First-principles data

Ga2Al3NSb4 [R3m] | DFT (r2SCAN) | ρ: 4.743 g/cm³ | mean distance to the closest neighbouring atom: 2.432 Å | a-axis length: 4.152 Å | lattice constant c: 50.76 Å | mean distance between the antimony site and the 4 closest atoms: 2.615 Å